First-principles data

[GGA-PBE] YAl₃O₆ [R3], on the lattice of InAl3O6 (remark: doubtful): harmonic mean of the directional hole effective masses = 1.967 mₑ
[mBJ] La₂CH₂ [I4̄m2]: harmonic mean of the directional hole effective masses = 0.775 mₑ
[GFN1-xTB (tight binding)] Mo3WS8 [Pmm2], +1.6% biaxial strain in the (010) plane (remark: doubtful: it relaxed to a cell whose proportions differ from the given one's by over 8%): harmonic mean of the directional hole effective masses = 0.881 mₑ, elastic strain energy = 5.471 meV atom⁻¹, average in-plane stress (tensile positive) = 3.045 GPa
[GGA-PBEsol] NaAgLi₂H₈N₄ [C2], +3.6% uniaxial strain along [001]: harmonic mean of the directional hole effective masses = 1.681 mₑ, elastic strain energy = 0.341 meV atom⁻¹, σ (uniaxial, tension positive) = 0.487 GPa
[WC] ordered CsTa₀.₅Nb₀.₅O₃ [Pmm2], -1.2% biaxial strain in the (001) plane (remark: doubtful): harmonic mean of the directional hole effective masses = 1.553 mₑ
[PBEsol+D3] 4H-SiC, -1.5% biaxial strain in the (0001) plane: harmonic mean of the directional hole effective masses = 0.737 mₑ, elastic strain energy = 9.128 meV atom⁻¹, average in-plane stress (tensile positive) = -9.617 GPa [observed: unstrained SiC (4H, P63mc): hole mass 1 m_e (density-of-states)]
[GGA-PBEsol] ordered Sc₀.₅In₀.₅N [R3̄m]: harmonic mean of the directional hole effective masses = 0.396 mₑ, VRH shear modulus G = 107.1 GPa, Young's modulus (Voigt–Reuss–Hill average) = 270.7 GPa, elastic constant C11 = 377.2 GPa, elastic constant C12 = 111.6 GPa
[optB88-vdW] Sr₃ZrTi₂O₉ [P3̄m1]: harmonic mean of the directional hole effective masses = 1.204 mₑ
[GGA-PBE] PbSi₄C₅ [I4̄]: harmonic mean of the directional hole effective masses = 0.494 mₑ
[PBEsol+U] AuReO4 [I41/a] (remark: doubtful): harmonic mean of the directional hole effective masses = 1.537 mₑ
[r²SCAN] ordered AlP₀.₈₇₅As₀.₁₂₅ [R3m]: harmonic mean of the directional hole effective masses = 0.427 mₑ
[GGA-PBE] MgCu₂TiO₄ [C2/m], +1% biaxial strain in the (100) plane (remark: doubtful): harmonic mean of the directional hole effective masses = 3.784 mₑ
[LDA] ordered SnZr₀.₅Ti₀.₅O₃ [P4mm]: harmonic mean of the directional hole effective masses = 0.450 mₑ
[r²SCAN] Mg₃Zn₂CdS₃Se₃ [P31m]: harmonic mean of the directional hole effective masses = 0.404 mₑ
[LDA] AlNbC₂ [P6₃mc] (remark: doubtful: the gap is so narrow that the bands may be inverted): harmonic mean of the directional hole effective masses = 0.539 mₑ
[PBE+D3(BJ)] MoSSe [P3m1], +1.5% biaxial strain in the (0001) plane: harmonic mean of the directional hole effective masses = 0.766 mₑ, elastic strain energy = 5.977 meV atom⁻¹, average in-plane stress (tensile positive) = 3.560 GPa
[r²SCAN] ZrSnO₄ [C2], +1.5% biaxial strain in the (001) plane (remark: doubtful): harmonic mean of the directional hole effective masses = 3.503 mₑ
[GGA-PBEsol] MgO: harmonic mean of the directional hole effective masses = 0.838 mₑ
[GGA-PBEsol] KLi6BiO6 [R-3m]: harmonic mean of the directional hole effective masses = 1.685 mₑ
[GLLB-SC] K₂AuAs [Cmcm], +1% biaxial strain in the (001) plane (remark: doubtful): harmonic mean of the directional hole effective masses = 2.065 mₑ
[GLLB-SC] AlGaO₃ [R3c]: harmonic mean of the directional hole effective masses = 1.765 mₑ
[GGA-PBE] TaNbO5 [Pm], -1.5% uniaxial strain along [001] (remark: doubtful): harmonic mean of the directional hole effective masses = 2.067 mₑ
[GGA-PBEsol] Cs₂ThF₆ [P6̄2m] (remark: doubtful): harmonic mean of the directional hole effective masses = 8.459 mₑ
[WC] ordered BaZr₀.₅Ti₀.₅O₃ [Pmm2] (remark: doubtful): harmonic mean of the directional hole effective masses = 1.253 mₑ